First-principles data

| Crystal | Symmetry | System | Theory | Remark | Transverse orbital magnetoresistance ratio averaged over three axes for field times mean free path of 100 T nm [%] | Transverse orbital magnetoresistance ratio averaged over three axes for field times mean free path of 1000 T nm [%] | Orbital Δρ∥/ρ0 averaged over three axes at Bℓ = 100 T·nm [%] | Orbital Δρ∥/ρ0 averaged over three axes at Bℓ = 1000 T·nm [%] |
|---|---|---|---|---|---|---|---|---|
| Zr7As4 | No. 12 | r2SCAN-relaxed structure, b < c < a | r2SCAN + SOC + Boltzmann transport with a constant mean free path | not checked against measurements | 4.1 | 92 | 2.3 | 40 |
| Hf2S | P63/mmc | r2SCAN structure | PBEsol + Boltzmann transport with a constant mean free path | not checked against measurements | 0.47 | 22 | 0.10 | 4.1 |
| L12 NbRu3 | Pm-3m | r2SCAN structure | PBEsol + Boltzmann transport with a constant mean free path | not checked against measurements | 1.0 | 21 | 0.53 | 7.4 |
| Hf4NiP | No. 124 | structure optimized with r2SCAN | LAK + Boltzmann transport with a constant mean free path | not checked against measurements | 4.3 | 100 | 1.7 | 29 |
| Cu3P | P63cm | r2SCAN structure | r2SCAN + Boltzmann transport with a constant mean free path | not checked against measurements | 6.7 | 140 | 3.7 | 37 |
| Rb2LaNb2O7 | No. 63 | r2SCAN-optimized geometry, lattice parameters a > b > c | r2SCAN + Boltzmann transport with a constant mean free path | not checked against measurements | 0.52 | 30 | 0.81 | 20 |
| LaRuSi3 | No. 107 | structure optimized with r2SCAN | PBEsol + Boltzmann transport with a constant mean free path | not checked against measurements | 0.55 | 23 | 0.15 | 5.6 |
| NaCu4Sb2 | No. 166 | structure optimized with r2SCAN | r2SCAN + SOC + Boltzmann transport with a constant mean free path | not checked against measurements | 1.6 | 50 | 1.2 | 21 |